Calculated properties

1. CeIr2P2 (space group P4/nmm): DFT-r2SCAN shear modulus 93.6 GPa, modulus of elasticity in tension 241 GPa, Poisson's ratio 0.29, density 11.8 g/cm³, inverse volume compressibility 189 GPa, universal elastic anisotropy index 0.07